amorphous Ga2O3, Ga atom (bonded to 5 O; to 6 O without the defect; 2.38 Å from the defect) at interstitial H (charge +1; as a hydroxyl; nearest metals Ga at 2.3 Å, Ga at 2.4 Å, Ga at 2.4 Å, Ga at 2.5 Å and Ga at 2.9 Å) / LAK on r2SCAN geometries (remark: such values missed their lab check; a learned potential made the glass) / ⁷¹Ga quadrupole coupling constant (C_Q) -11.7 MHz